With GGA-PBEsol, we obtain for CoRu₂Sb (Fm-3m) (under biaxial strain of +3% in the (111) plane, other dimensions fixed) an average nearest-neighbor distance of 2.636 Å, a minimum distance from Ru to its nearest neighbors of 2.631 Å and a longest Ru bond length in the first coordination shell of 2.715 Å.
With r²SCAN, we obtain for Ag₂TcF₆ (P-3m1) (cell parameters taken from Na₂TcF₆) an average nearest-neighbor distance of 2.065 Å and an Ag-site bond length averaged over the 3 nearest neighbours of 2.519 Å.
Calculations on BaMg₆Ag₄ (P-6m2) ([11-20]–[0001] shear strain: +4.5%) with r²SCAN yield an average nearest-neighbor distance of 2.869 Å, a minimum distance from Ag to its nearest neighbors of 2.737 Å and a longest Ag bond length in the first coordination shell of 2.957 Å.
With GGA-PBEsol, we obtain for Ti2MnAu9 (P4/mmm) (remark: doubtful) an average nearest-neighbor distance of 2.861 Å and a length of lattice vector c of 12.31 Å.
With GGA-PBEsol, we obtain for BaCo₃Ni₂ (P6/mmm) (cell parameters taken from BaRh₃Ni₂) an average nearest-neighbor distance of 2.606 Å and a Co-site bond length averaged over the 8 nearest neighbours of 2.591 Å.
With GGA-PBEsol, we obtain for Mo₃Co₃Ni₂ (Pmm2) (cell parameters taken from Mo₃Co₃Pt₂) an average nearest-neighbor distance of 2.434 Å and a Ni-site bond length averaged over the 12 nearest neighbours of 2.673 Å.
Calculations on SrAg₄ (I4/mmm) (under biaxial strain of +1.6% in the (100) plane, other dimensions fixed) with r²SCAN yield an average nearest-neighbor distance of 2.887 Å, a minimum distance from Sr to its nearest neighbors of 3.407 Å and a longest Sr bond length in the first coordination shell of 3.813 Å.
With r²SCAN, we obtain for CuO (P42/mmc) (+4.5% shear strain between [001] and [100]) an average nearest-neighbor distance of 1.934 Å, a minimum distance from O to its nearest neighbors of 1.933 Å and a longest O bond length in the first coordination shell of 1.942 Å.
With GGA-PBEsol, we obtain for TaPd₂Au (I4/mmm) (cell parameters taken from TaPd₂Cu) an average nearest-neighbor distance of 2.719 Å and an Au-site bond length averaged over the 12 nearest neighbours of 2.724 Å.
With r²SCAN, we obtain for MgVBr₆ (R-3) (under biaxial strain of +3% in the (0001) plane, other dimensions fixed) an average nearest-neighbor distance of 2.531 Å, a minimum distance from Mg to its nearest neighbors of 2.706 Å and a longest Mg bond length in the first coordination shell of 2.706 Å.
Calculations on Ca₂In₆Cd (P-3m1) (cell parameters taken from Sr₂In₆Cd) with GGA-PBEsol yield an average nearest-neighbor distance of 3.057 Å and a Ca-site bond length averaged over the 18 nearest neighbours of 3.756 Å.
Calculations on Sc₃Sn₃Si₂ (P-62m) ([1-100]–[11-20] shear strain: +5.4%) with r²SCAN yield an average nearest-neighbor distance of 2.756 Å, a minimum distance from Sc to its nearest neighbors of 2.842 Å and a longest Sc bond length in the first coordination shell of 3.231 Å.